According to DFT-PBE, Si incorporated on the Ge sublattice in HfZrGe$_2$S$_2$ (P4mm) (12.5% Si-doped) (remark: doubtful) has an average DOS within approximately ±0.4 eV of the Fermi level of 0.198 states/eV per atom.